Sc3AlO (Pm-3m)
functional: DFT (r2SCAN)
Drude plasma energy: 3.7 eV
Fermi-surface rms of the electron group velocity: 0.37 ×10⁶ m/s
N(EF) for both spins: 0.64 per eV per atom
λ: 0.41
transport electron-phonon coupling constant: 0.41
phonon energy ħω where cumulative λtr(ω) reaches λtr/2: 26 meV

monoclinic Mg6S5Se (#12)
functional: DFT (r2SCAN)
axial strain εa (%) at a volume strain of 1%: 0.33
axial strain εb (%) at a volume strain of 1%: 0.34
linear strain along c (%) per 1% increase in volume: 0.33

monoclinic SSc4Se5 (#12), at T = 300 K
functional: DFT (r2SCAN)
median group velocity of heat-carrying phonons along the direction of lowest thermal conductivity: 1.5 km s⁻¹
median lifetime of heat-carrying phonons along the direction of lowest thermal conductivity: 23 ps

monoclinic ClH2O6RbSe2Zn (#13)
functional: DFT (r2SCAN)
u_rms(Rb) along a at 298 K: 0.146 angstrom
root mean square displacement (RMSD) of Rb along the crystallographic b axis at 298 K: 0.139 angstrom
Rb c-axis RMS displacement at 298 K: 0.153 angstrom
u_rms(Zn) along a at 298 K: 0.124 angstrom
root mean square displacement (RMSD) of Zn along the crystallographic b axis at 298 K: 0.151 angstrom
Zn c-axis RMS displacement at 298 K: 0.099 angstrom